DFT results

Task: estimate the r²SCAN result for IrYAs (I4_1md, No. 109).
Answer: worst-axis resistivity scaling figure of merit ρ_0 × λ 42.9 ×10⁻¹⁶ Ω m²

Q: What does r²SCAN give for Hf2C (Pnma, No. 62)?
A: The worst-axis resistivity scaling figure of merit ρ_0 × λ is 29.2 ×10⁻¹⁶ Ω m².